Calculated properties

formula; space group; system; theory; remark; result
AlZn2BaGe (100) surface; I4mm; 11.1 Å thick; DFT-HSE06; -; DOS near EF (about ±0.2 eV) 0.268 states/eV per atom
TaYGe; I4/mmm; neutral Ta self-interstitial, 30-site supercell; DFT-HSE06; -; DOS near EF (about ±0.4 eV) 0.532 states/eV per atom
Sc5GeS5; -; (100)-oriented slab, around 11 Å in thickness, indices relative to the ordered structure's axes, outermost Sc exchanged for Y; DFT-PBEsol; -; vacuum work function 3.4 eV
YScB4; P6/mmm; Zr substituting for Y, 1 in 9; rev-vdW-DF2; doubtful: it includes the strain energy of another functional's geometry; substitution energy E_sub -1.0 eV